crystal	space group	case	measured	functional	result
trilithium nitride	P6/mmm	-	refractive index 2.12 (at 589 nm)	r2SCAN+D4	lowest optical phonon at the zone centre (negative if imaginary) -45.90 cm⁻¹; mean electronic relative permittivity 5.112; long-wavelength refractive index (mean over directions) 2.261
NbV$_{3}$Ge$_{8}$	Immm	-	-	PET-OMat-S (machine-learned potential)	lowest optical phonon at the zone centre (negative if imaginary) 107.1 cm⁻¹
CuBiO$_{2}$	P2$_{1}$/m	-2.25% biaxial strain in the (001) plane, other dimensions held	-	GGA-PBEsol	lowest optical phonon at the zone centre (negative if imaginary) 71.54 cm⁻¹
FeAlGe	I4mm	-	-	SevenNet-0 (machine-learned potential)	lowest optical phonon at the zone centre (negative if imaginary) 137.8 cm⁻¹
As$_{4}$SO$_{7}$	P-1	-	-	SevenNet-0+D3(BJ) (machine-learned potential)	lowest optical phonon at the zone centre (negative if imaginary) 33.40 cm⁻¹
Mn3Pd2Ni	Imma	-	-	PET-OMat-S (machine-learned potential)	lowest optical phonon at the zone centre (negative if imaginary) 78.94 cm⁻¹
MnIr$_{5}$	Cmmm	-	-	PET-OMat-S (machine-learned potential)	lowest optical phonon at the zone centre (negative if imaginary) 105.7 cm⁻¹
MgCo$_{2}$Sn	P4/mmm	-	-	GGA-PBEsol	lowest optical phonon at the zone centre (negative if imaginary) 138.3 cm⁻¹